{"compound": "Ca2SOCl2", "space_group": "C2", "method": "TASK", "electron effective mass m* [m_e]": 0.77}
{"compound": "beta-Lu2Si2O7", "system": "at 4.5 GPa", "method": "WC", "electron effective mass m* [m_e]": 0.48}
{"compound": "C11H15CuCl2N2O2", "space_group": "#1", "system": "fixed C11H15AuCl2N2O2 cell", "method": "HSE06+D3(BJ)", "remark": "doubtful: the result may have an error that comes from the set-up or the analysis", "electron effective mass m* [m_e]": 8.72}
{"compound": "B7As3Sb4", "space_group": "#146", "method": "DFT (PBEsol)", "electron effective mass m* [m_e]": 0.30}